DFT results

Compound & Symmetry & Case & Theory & Remark & Result \\
\hline
polar orthorhombic ZrO2 (space group 29) with cation-site Sc at 6.25% and compensating O vacancies on 1.56% of the O sublattice & - & cell and ions relaxed to zero stress, single Zr30Sc2O63 SQS cell & r2SCAN+rVV10 & not checked against measurements & arithmetic mean of the Voigt and Reuss bulk moduli 210 GPa; Hill-averaged shear modulus 103 GPa \\
the reaction CH2CH(CH)O* → CH2CH(C)O* + H* on Mo(321) & - & - & RPBE//rev-vdW-DF2 & - & reaction barrier measured from the adsorbed reactant 0.14 eV \\
Si2H6(a) → SiH3SiH2(a) + H(a) on Si-terminated C54-TiSi2(111) with 8.8 atoms/nm² of predeposited Si & - & surface cell area 1.36 nm² & optB88-vdW//rev-vdW-DF2 & the same calculation in rev-vdW-DF2 missed its lab check on clean surfaces' barriers & reaction barrier measured from the adsorbed reactant 0.90 eV; reverse activation barrier from the separately adsorbed products 1.45 eV; transition-state energy referenced to the vapor-phase reactant 0.45 eV \\
elementary step RuO2* → RuO* + O* on C-covered Ru(0001) with 3.9 preadsorbed C atoms per nm² & - & surface cell area 1.02 nm² & harmonic transition-state theory on rev-vdW-DF2 & this method missed its lab check on clean surfaces' barriers; the search may have missed a lower arrangement of the layer; any barrier to entering the layer is left out & log10(s_r) at 300 °C, with s_r the reactive sticking coefficient without blocking by the layer 0.0 \\
H-transfer step from adsorbed CNH to the Ni(111) surface, CNH* → CN* + H* & - & - & harmonic transition-state theory on r2SCAN+rVV10//rev-vdW-DF2 & the same calculation in rev-vdW-DF2 missed its lab check on barriers & log10(k_f/s⁻¹) at 200 °C 4.7; log10(k_f/s⁻¹) at 300 °C 6.1; log10(k_f/s⁻¹) at 400 °C 7.1; log10 of the reverse rate constant in s⁻¹ at 300 °C, per site at unit coverages 3.5 \\
amorphous InGaZnO_x (In/Ga/Zn molar ratio 10/1/1) & - & In atom (bonded to 6 O at 2.09 to 2.57 Å), pristine, quenched model 1 & r2SCAN with semicore states & such values missed their lab check, which had only other elements; a learned potential made the glass & QCC C_Q for In-115 227 MHz \\
gas-phase dissociative ionization e⁻ + SeCl(NEtMe) → SeCl + NEtMe⁺ (rearranged) + 2 e⁻ & - & - & r2SCAN-D4//ωB97X-D3(BJ) & not checked against measurements & thermodynamic energy threshold E_thr at 0 K 7.54 eV \\
otherwise clean Ge0.875Sn0.125(001)-2×1, strained to the lattice of Ge (−1.9%) & - & reaction Cl* + H* → HCl(g) (recombinative desorption) at the two atoms of one dimer (Ge-Cl and Ge-H), 2.56 nm² cell & r2SCAN+rVV10 & this method missed its lab check on barriers; one random arrangement of the alloy & forward activation energy 1.62 eV; reverse reaction barrier relative to the adsorbed product state 0.02 eV; max(E_j − E_i) over all states i and later states j of the reaction path, including the desorbed state 1.89 eV \\
gas-phase dissociation Ir(acac)(cod) → Ir(acac) + cod & - & acac: acetylacetonato, cod: 1,5-cyclooctadiene & PBE0-D3(BJ)//ωB97X-D3(BJ) & not checked against measurements & D_0 5.21 eV \\
Ca and V co-doped wurtzite AlN (4.17% and 2.08% of cation sites, respectively) & - & 0 GPa, one Al45Ca2VN48 quasirandom supercell, spatially uniform +P to −P switching through P6_3/mmc & GGA-PBEsol & the same calculation in r2SCAN+rVV10 missed its lab check; real films switch at far lower fields & intrinsic coercive field from the maximum slope of the switching path, forward 24.6 MV/cm; intrinsic coercive field for backward switching, from the steepest slope of the energy path 24.7 MV/cm \\
gas-phase reaction Ga(iPr)Cl2 → GaHCl2 + propene & - & - & transition-state theory on PBE0-D3(BJ) & not checked against measurements & common logarithm of the unimolecular rate coefficient in the high-pressure limit (s⁻¹), 200 °C -8.5; common logarithm of the unimolecular rate coefficient in the high-pressure limit (s⁻¹), 300 °C -4.8; common logarithm of the unimolecular rate coefficient in the high-pressure limit (s⁻¹), 400 °C -2.1 \\
all-amorphous Al2O3-on-SiO2 stack & - & O atom (bonded to 3 Al at 1.75 to 1.81 Å; 1.8 Å into the amorphous Al2O3 from the interface) in a stack & PBEsol ΔSCF on HSE06 geometries & atoms' shifts narrowly missed their lab check; one small model of the interface & E_B − ⟨E_B⟩ for O 1s (average taken inside the amorphous Al2O3) 0.49 eV; O 1s binding energy shift without final-state screening, measured from the average line inside the amorphous Al2O3 0.38 eV; total minus initial-state O 1s core-level shift (both relative to the mean line inside the amorphous Al2O3) 0.11 eV \\
m-hafnium dioxide & - & silicon-for-hafnium substitution, neutral, Si relaxed off-center, defect concentration 1 × 10²⁰ cm⁻³, directionally averaged & HSE06 (partly with r2SCAN force constants) + T-matrix and Boltzmann transport & the same calculation in r2SCAN missed its lab check; the host's anharmonic force constants fit less well than usual & κ_ph at T = 200 K 13.5 W m-1 K-1; κ_ph at T = 400 K 7.61 W m-1 K-1; κ_ph at T = 600 K 5.50 W m-1 K-1 \\
2H-MoS2 (P63/mmc) with Nb on 12.5% of the Mo sites (2.3×10²¹ cm⁻³) & - & bulk layered crystal, periodic array of neutral dopants, at the undoped r2SCAN+rVV10 lattice, no spin-orbit coupling & TASK on r2SCAN+rVV10 geometries & the same calculation in HSE06 missed its lab check & optical effective mass along c of the undoped host in the rigid-band approximation at the same hole concentration 1.17 m₀; rigid-band in-plane (⊥ c) optical effective mass of the undoped host at the same hole density 0.853 m₀ \\
gas-phase oxidative addition Ru(acac)2(CO) + HCl → RuH(acac)2Cl(CO) & - & acac: acetylacetonate & PW6B95-D3(BJ)//ωB97X-D3(BJ) & the same calculation in ωB97M-V missed its lab check on activation energies & 298 K activation enthalpy for the singlet channel measured from the separated-reactant asymptote 54.8 kJ mol⁻¹ \\
Re + Bi system (two neutral atoms in free space) & - & lowest-energy state found, with respect to the isolated atoms & scalar-relativistic MP2 & not checked against measurements; less sure, as one determinant describes the pair poorly & interaction energy at a separation of 0.45 Å 8145.6 eV \\
CuAu-I ordered InGaAs2 & P-4m2 & vacancy of Ga, net spin 1 μB at charge -2 and 0 μB at charge -3 & HSE & such barriers missed their lab check, and real ones can be far lower & classical electron trapping barrier from configuration-coordinate potential energy curves, defect charge -2 before capture 0.02 eV \\
a-TiO2 slab with 4.1 surface OH per nm² & - & reaction O-H* + Hf(NMe2)4 → O-Hf(NMe2)3* + HNMe2 (Hf(NMe2)4 = tetrakis(dimethylamido)hafnium) at a full inhibitor layer of (dimethylamino)trimethylsilane (bound by SiMe3(NMe2) + H* → SiC3H9* + C2H7N; 3.4 per nm²), less one molecule per cell,, 1.46 nm² supercell, gas pressure 10 Pa & transition-state theory on r2SCAN+rVV10 & not checked against measurements; one patch of a glass that a learned potential made; with estimated vibrations & log10 of the reaction probability per impingement at T = 250 °C -1.7 \\
Dy-doped tetragonal (P42/nmc) HfO2 with Dy on 12.5% of cation sites and compensating vacancies on 3.12% of O sites & - & cell and ions relaxed to zero stress, single Hf28Dy4O62 SQS cell & r²SCAN & the same calculation in r2SCAN+rVV10 missed its lab check; the tetragonal cell is distorted, and is tetragonal only on average & energy difference from the polar Pca2_1 phase, E − E(Pca2_1) -5.1 meV per formula unit \\
electron-impact fragmentation of WSF3 gas into the cation WSF2⁺ and the atomic anion F⁻ & - & - & CCSD(T)//ωB97X-D3(BJ) & not checked against measurements; some of this molecule's thresholds have a large triples correction & thermodynamic energy threshold E_thr at 0 K 10.21 eV \\
(010) face of orthorhombic NiSi (Pnma, b shortest), initially bare, with chlorine adsorbed at an areal density of 10.6 atoms nm⁻² & - & 1.13 nm² surface cell & r2SCAN+rVV10 & a rebuilt layer, which a real surface needn't reach; from a provisional projection; the starting surface has a lower form & avg. ICOHP of intact Si–Ni/Si–Si back bonds, before modification, surface Si binding 1 added Cl -2.22 eV; mean back-bond ICOHP after the modification step for surface silicon bearing 1 added Cl (intact bonds to nickel and silicon only) -2.31 eV \\
near-interface regular In–O bond, a-Al2O3 on a-InGaZnO4 & - & 3.3 Å into the amorphous InGaZnO4 from interface 2, total charge 0, reaction: In-O + H2O → In-OH + H-O & RPBE & one path at one site in one model; may include a change elsewhere in the stack; the products have a lower arrangement; not checked against measurements & relative energy of the final state (zero: separated neutral site and H2O gas molecule) 1.16 eV \\
process H2O + SiH(GeH3)(SiH3)2 → SiH(OH)(SiH3)2 + GeH4 in the aqueous phase & - & un-ionized molecules at 1 M in pure water, without explicit solvation & ωB97M-V/SMD//B3LYP-D4 & checked against only a few measurements & ΔG of reaction (25 °C) -45.3 kJ mol⁻¹; electronic reaction energy -26.5 kJ mol⁻¹ \\
gas-phase reaction Mo(CH2CHCH2)4 → Mo(CH2CHCH2)2 + CH2CHCH2CH2CHCH2 & - & - & CCSD(T)//PBE0-D3(BJ) & the same calculation in ωB97M-V missed its lab check on main-group barriers; the saddle lies below the separated products; the products need a change of spin & activation enthalpy of an individual reaction step at 298 K 134.7 kJ mol⁻¹ \\